First-principles data

With DFT (PBE), we obtain for Zr2Co2BiSb (R3m, rhombohedral) a lowest ω_opt(Γ) (< 0 if imaginary) of 111.8 cm-1. Calculations on 24R-silicon carbide (R3m, rhombohedral) (at 4 gigapascals) with r2SCAN meta-GGA yield a direction-averaged hole mass mh (harmonic mean) of 0.598 m₀. Experimentally, SiC (alpha, wurtzite, P63mc) at ambient pressure has a hole mass of 1 m_e (300 K).